formula, space group, case, functional, strain normal to the plane (at 1.4% shear strain) [%], strain normal to the plane (at 3.5% shear strain) [%], strain normal to the plane (at 7% shear strain) [%], strain normal to the plane (at 10.5% shear strain) [%], strain normal to the plane (at 14% shear strain) [%], strain normal to the plane (at 17.5% shear strain) [%]
Si, Fd-3m, "ordered alloy with C on 1 of 16 Si sites, neutral Si15C cell of symmetry F-43m, in shear on (111) along [11-2], other stresses relaxed", DFT-r2SCAN, 0.0, 0.0, 0.0, 0.1, 0.1, 0.1